Computed values

At the r2SCAN+rVV10 level, AcP2 (Cc) shows an energy above the convex hull of 0.0 meV per atom, a cohesive energy (E$_{coh}$) of 4.89 eV/atom, a theoretical density of 6.35 g cm⁻³ and a formation energy per atom including spin-orbit coupling of -1.241 eV/atom. At the r²SCAN level, BiTiSe$_{2}$ (P2/c) shows a modulus of the Ti atomic spin moment with SO coupling of 0.00 μB. According to r2SCAN+rVV10, La4SbPTe2 (P2/m) has a V/N of 32.5 Å^3/atom. According to r²SCAN, HfGe (Pnma) has a minimum Ge–Ge interatomic distance of 2.66 Å and a first-neighbor distance r(Hf–Ge) of 2.70 Å. At the r2SCAN+rVV10 level, LaGaBi2 (P4/mmm) shows a ΔE$_{f}$ of -0.57 eV/atom. According to r²SCAN, Zr5Ga4 (P63/mcm) has a Fermi-level density of states of 0.85 per eV per atom. At the r²SCAN level, Ta2AgAl3 (P63/mmc) shows an average QTAIM charge of Ta of 0.32 e and an average QTAIM charge of Ag of -2.29 e. According to r²SCAN, NaLi$_{3}$Zr$_{2}$S$_{6}$ (C2/m) has a zz component of the Na electric-field-gradient tensor in its principal axis system of -0.33 ×10²¹ V/m², an EFG asymmetry parameter η at the Na site of 0.95, an absolute value of the nuclear quadrupole coupling constant of sodium of 0.828 MHz, a highest nuclear quadrupole resonance frequency of sodium of 0.472 MHz, a zz component of the Zr electric-field-gradient tensor in its principal axis system of -2.94 ×10²¹ V/m² and an EFG asymmetry parameter η at the Zr site of 0.27. According to HSE, Sr2MgHfS5 (Cmc21) has a calculated minimum vertical gap between the valence and conduction bands of 2.36 eV, a calculated fundamental gap including spin–orbit effects of 2.26 eV and a calculated smallest direct gap including spin–orbit coupling (SOC) of 2.35 eV. At the r²SCAN level, YPd$_{4}$Pt (C2/m) shows a minimum Pd–Pd interatomic distance of 2.79 Å, a first-neighbor distance r(Pd–Pt) of 2.82 Å and a first-neighbor distance r(Y–Pd) of 2.84 Å. At the r²SCAN level, Mg$_{5}$Pd$_{3}$Zn (P6$_{3}$/mcm) shows a real relative permittivity (n² − k²) at 633 nm of -16 and an imaginary permittivity ε″ at 633 nm of 10. At the r2SCAN+rVV10 level, BaSc2P2 (I4/mmm) shows a magnetic moment of 0.00 Bohr magnetons per atom.